Calculated properties

According to DFT (r2SCAN), cubic UCu₄Ag(110) (F-43m) (2 Cu termination above UCu₂Ag and, on the other side, UCu₂Ag termination above 2 Cu) has a surface energy γ̄ (mean of top and bottom surfaces) of 1.62 J/m² and a half the trace of the mean surface stress tensor (tensile positive) of 1.1 N/m. At the DFT (r2SCAN) level, a dilute Cu impurity in tetragonal MgPd₅P (P4/mmm) (remark: it replaces Pd; with a chemical potential of -0.49 eV for the replaced atom) shows an enthalpy of dissolution of the solute from its elemental form of -0.12 eV. At the DFT (r2SCAN) level, a neutral carbon monovacancy in α-niobium hemicarbide (Pnma) (C-rich) shows a formation energy before geometry optimization of 3.34 eV and a net moment change of 0.0 μB. According to r2SCAN+rVV10, trigonal Ta₃SeBr₇ (P3m1) has an interlayer spacing in the crystal of 6.46 Å and a nearest atom-pair distance across the interlayer gap of 3.55 Å. According to r2SCAN with HSE06 band edges, an aluminum monovacancy in monoclinic Ca₃Al₂P₄ (C2/c) (in the growth that favours it most) (remark: further charges may be stable) has a formation energy (charge -3, Fermi level at VBM) of 4.93 eV. According to r2SCAN with HSE06 band edges, sulfur incorporated on the nitrogen sublattice in triclinic SrWON₂ (P1) (site 1a at 0.26 0.71 0.74, in equilibrium with the phases into which the crystal would decompose) (remark: further charges may be stable) has an E_form (EF at midgap) of 2.33 eV. According to r2SCAN+U+rVV10, monoclinic MnHCl₄ (C2/c) has a layer exfoliation energy of 5.6 meV Å⁻², an E_exfoliation of 16 meV/atom, an exfoliation energy E_exf referenced to a more stable stacking sequence of 13.8 meV Å⁻², a single-layer ionisation potential of 7.83 eV and a depth of the monolayer conduction band minimum below the vacuum level of 7.03 eV. According to hybrid DFT (HSE06), Ca on Al's site next to Zr on Al's site in wurtzite AlN (P63mc) has a pairing energy (Fermi level at the valence band maximum, positive if bound) of -0.11 eV, a pairing energy (Fermi level in the middle of the gap, positive if bound) of 0.61 eV, a pairing energy (Fermi level at the conduction band minimum, positive if bound) of -0.24 eV and a pairing energy (neutral pair from neutral constituents, positive if bound) of 4.18 eV.